- Li8Ca5MgSi4N12 in P2/m: an estimate of Ce³⁺'s light (r2SCAN+U ΔSCF and a learned potential's force constants) estimated ΔE_Stokes(Ce³⁺) 0.31 eV, estimated FWHM of each of the two Ce³⁺ emission bands at 300 K 237 meV